Q: What does r2SCAN give for BaZnBiSb (I4/mmm)?
A: The magnetic moment is 0.00 μB per atom.

Q: What does r2SCAN+U give for CuCoO₃ (R3̄)?
A: The magnetic moment is 0.00 μB per atom.

Task: estimate the PBE result for Na₂AuAs (Cmcm).
Answer: magnetic moment 0.00 μB per atom

Q: What does PBE give for KMo₂F₇ (P2/m)?
A: The magnetic moment is 0.00 μB per atom.

Task: estimate the r2SCAN result for LuMn₂Si₂ (I4/mmm).
Answer: magnetic moment 0.00 μB per atom

Q: What does r2SCAN give for Re₅BC₂ (P3m1)?
A: The magnetic moment is 0.00 μB per atom.

Q: What does PBE give for wurtzite FeN (P6₃mc)?
A: The magnetic moment is 0.00 μB per atom.

Q: What does PBE give for MoOsAl₂ (P4mm)?
A: The magnetic moment is 0.00 μB per atom.